Simulation summary

Within the study of doping limits (r²SCAN, against HSE06's band edges), ScCuSr2O3Se (P4/nmm, No. 129) is found to have an n-type doping limit below the CBM of 2.10 eV.

Within the study of doping limits (r²SCAN+rVV10, against HSE06's band edges), NbAlBr8 (Cmcm, No. 63) is found to have an n-type doping limit below the CBM of -0.49 eV.

N6H24Rb3TlMg9RuF30 (P1, No. 1) was studied in the study of doping limits (r²SCAN, against HSE06's band edges), where its n-type doping limit below the CBM equals 4.05 eV.

Within the study of doping limits (r²SCAN, against HSE06's band edges), Li2PbGeS4 (I-42m) is found to have an n-type doping limit below the CBM of 1.03 eV.

Within the study of doping limits (r²SCAN, against HSE06's band edges), Sn4B2O11 (P2/c, No. 13) is found to have an n-type doping limit below the CBM of -1.42 eV.

Within the study of doping limits (r²SCAN+rVV10, against HSE06's band edges), arsenic selenide (As2Se3) (C2/m, No. 12) is found to have an n-type doping limit below the CBM of 0.29 eV and a p-type dopability limit above the valence band edge of -0.17 eV.

InMgI3 (Pnma, No. 62) was studied in the study of doping limits (r²SCAN, against HSE06's band edges), where its n-type doping limit below the CBM equals 1.08 eV.

CdLi2SiTe4 (Pmn21, No. 31) was studied in the study of doping limits (r²SCAN, against HSE06's band edges), where its n-type doping limit below the CBM equals 0.95 eV, its p-type dopability limit above the valence band edge equals 0.57 eV and its lesser of the p-type doping limit above E_V and the n-type doping limit below E_C equals 0.57 eV.

InMgCuTe3 (Cm, No. 8) was studied in the study of doping limits (r²SCAN+rVV10, against HSE06's band edges), where its n-type doping limit below the CBM equals 0.51 eV and its p-type dopability limit above the valence band edge equals 0.24 eV.

Within the study of doping limits (r²SCAN, against HSE06's band edges), Cd3MgGeS6 (Cc, No. 9) is found to have an n-type doping limit below the CBM of 0.27 eV.

orthorhombic ZnSnN2 (Pna21) was studied in the study of doping limits (r²SCAN, against HSE06's band edges), where its n-type doping limit below the CBM equals -0.97 eV and its p-type dopability limit above the valence band edge equals 0.90 eV.

Within the study of doping limits (r²SCAN, against HSE06's band edges), AlAg2BSe4 (I-4, No. 82) is found to have an n-type doping limit below the CBM of 1.35 eV.

Within the study of doping limits (r²SCAN+rVV10, against HSE06's band edges), SnCdCu2Te2S2 (Fmm2, No. 42) is found to have an n-type doping limit below the CBM of 0.16 eV and a p-type dopability limit above the valence band edge of -0.11 eV.

HfOI2 (Immm, No. 71) was studied in the study of doping limits (r²SCAN+rVV10, against HSE06's band edges), where its n-type doping limit below the CBM equals -0.19 eV.

KScSe2 (P63/mmc) was studied in the study of doping limits (r²SCAN, against HSE06's band edges), where its n-type doping limit below the CBM equals -0.77 eV, its p-type dopability limit above the valence band edge equals -0.55 eV and its larger of the n-type and p-type doping limits equals -0.55 eV.

Within the study of doping limits (r²SCAN, against HSE06's band edges), CdAsP (I212121, No. 24) is found to have an n-type doping limit below the CBM of -0.38 eV and a p-type dopability limit above the valence band edge of 0.00 eV.

HgCdAs4 (F222) was studied in the study of doping limits (r²SCAN+rVV10, against HSE06's band edges), where its n-type doping limit below the CBM equals -0.50 eV.

ordered Mg0.5Hg0.5SnAs2 (I-4, No. 82) was studied in the study of doping limits (r²SCAN+rVV10, against HSE06's band edges), where its n-type doping limit below the CBM equals -0.63 eV and its p-type dopability limit above the valence band edge equals 0.31 eV.

Within the study of doping limits (r²SCAN+rVV10, against HSE06's band edges), GaK3Sb2 (Ibam, No. 72) is found to have an n-type doping limit below the CBM of 0.09 eV.

ordered Mg0.2Cd0.8Te (I-4m2, No. 119) was studied in the study of doping limits (r²SCAN+rVV10, against HSE06's band edges), where its n-type doping limit below the CBM equals -0.13 eV and its p-type dopability limit above the valence band edge equals -0.02 eV.

Within the study of doping limits (r²SCAN, against HSE06's band edges), willemite-type zinc germanate is found to have an n-type doping limit below the CBM of -0.85 eV, a p-type dopability limit above the valence band edge of 1.38 eV and a lesser of the p-type doping limit above E_V and the n-type doping limit below E_C of -0.85 eV.

Within the study of doping limits (r²SCAN, against HSE06's band edges), Ge2Si17 (R3) is found to have an n-type doping limit below the CBM of -1.19 eV.

Within the study of doping limits (r²SCAN+rVV10, against HSE06's band edges), SbB4Br4 (P4/nnc) is found to have an n-type doping limit below the CBM of 1.60 eV.

Within the study of doping limits (r²SCAN, against HSE06's band edges), Ge2Si (Cmcm, No. 63) is found to have an n-type doping limit below the CBM of -0.73 eV and a p-type dopability limit above the valence band edge of -1.64 eV.

Within the study of doping limits (r²SCAN+rVV10, against HSE06's band edges), SnMgLi2Se4 (P2/m, No. 10) is found to have an n-type doping limit below the CBM of -0.52 eV, a p-type dopability limit above the valence band edge of 0.85 eV and a lesser of the p-type doping limit above E_V and the n-type doping limit below E_C of -0.52 eV.

LuIn3O6 (P1) was studied in the study of doping limits (r²SCAN, against HSE06's band edges), where its n-type doping limit below the CBM equals -1.24 eV and its p-type dopability limit above the valence band edge equals 0.97 eV.

Within the study of doping limits (r²SCAN+rVV10, against HSE06's band edges), ordered MoTe1.5S0.5 (P63/mmc, No. 194) is found to have an n-type doping limit below the CBM of -1.14 eV.

orthorhombic SiP (Cmc21) was studied in the study of doping limits (r²SCAN+rVV10, against HSE06's band edges), where its n-type doping limit below the CBM equals -0.49 eV, its p-type dopability limit above the valence band edge equals -0.30 eV and its lesser of the p-type doping limit above E_V and the n-type doping limit below E_C equals -0.49 eV.

Within the study of doping limits (r²SCAN, against HSE06's band edges), Au2SrBa4O8 (I4/mmm, No. 139) is found to have an n-type doping limit below the CBM of 1.53 eV and a p-type dopability limit above the valence band edge of 0.54 eV.

Ge2Sb2Se5 (P-3m1, No. 164) was studied in the study of doping limits (r²SCAN+rVV10, against HSE06's band edges), where its n-type doping limit below the CBM equals 0.53 eV and its p-type dopability limit above the valence band edge equals 0.04 eV.

BaTa2O3(PO4)2 (R-3m) was studied in the study of doping limits (r²SCAN, against HSE06's band edges), where its n-type doping limit below the CBM equals -0.04 eV.

YLa3O6 (R-3, No. 148) was studied in the study of doping limits (r²SCAN, against HSE06's band edges), where its n-type doping limit below the CBM equals 0.13 eV and its p-type dopability limit above the valence band edge equals 0.76 eV.